DFT results

CsSiHTeSe (Cm)
functional: r²SCAN+rVV10
energy separation between the two highest valence bands: 0.77 eV